Simulation summary

Ga3Al4As7 in Cm, Mg substituting for Ga (site 2 of 3), 1 in 9 / GGA-PBE / a-axis length: 7.058 Å / lattice parameter b: 4.074 Å / c lattice constant: 23.38 Å / mean dopant-site bond length (CN = 4): 2.578 Å / volume change per atom: 0.652 %
tetragonal rutile vanadium dioxide / vdW-DF2 / net magnetic moment μ: 0.33 μB/atom
As$_2$Ga$_5$Sb$_3$ in R3m, (11$\bar{2}$0)-oriented surface, film thickness 4.3 Å / GGA-PBEsol (remark: doubtful: it includes the strain energy of another functional's geometry) / specific surface energy: 0.48 J m-2
N$_3$Sc$_2$V, (10-10) film, around 8 Å thick, {211} surface in the parent cubic setting, substitutional Lu on the outermost Sc sites / rev-vdW-DF2 / net magnetic moment μ: 0.06 μB/atom
SiSn$_3$ in Imm2 / PET-MAD-S 1.6 (machine-learned potential) / maximum zone-centre vibrational frequency of the computational cell: 326.4 cm^-1 / enthalpy of mixing ΔH$_{mix}$ with respect to pure P63/mmc silicon and P63/mmc tin: 99.04 meV/atom
Mg2CuZnO4 in Pmmm / GGA-PBEsol (remark: doubtful: the cell and its end members may not have kept one structure) / mixing energy relative to Mg$_3$ZnO$_4$ and Cu$_3$ZnO$_4$ in the Pmmm structure: 1.769 meV/atom
YNbO4 in P2/c, (001) surface, 10.6 Å film / DFT-LDA (remark: doubtful: it includes the strain energy of another functional's geometry) / specific surface energy: 1.38 J m-2
GeSiTi$_2$ in Pmn2$_1$, (100)-oriented surface, film thickness 3.7 Å / r2SCAN meta-GGA / mean nearest-neighbour distance: 2.524 Å / film thickness t from the outermost nuclear positions: 2.368 Å / shortest interatomic contact: 2.464 Å